Calculated properties

Q: What does revTPSS give for rock salt lithium chloride(001) in Fm-3m (7.6 Å film)?
A: The electron affinity χ is 0.95 eV.

Q: What does optB86b-vdW give for the (11-20) surface of ScAlAs2 in R-3m (5.7 Å film)?
A: The workfunction is 4.29 eV.

Q: What does LDA (VWN) give for a sheet of Bi2Te3 in R-3m (1 layer) (remark: doubtful: it includes the strain energy of another functional's geometry)?
A: The energy of cleavage is 0.31 J/m².

Task: estimate the PET-MAD-S 1.6+D3(BJ) (machine-learned potential) result for trigonal Ga3PAsSb(11-20) in P3m1 (4.1 Å film).
Answer: surface energy per unit area 0.63 J/m²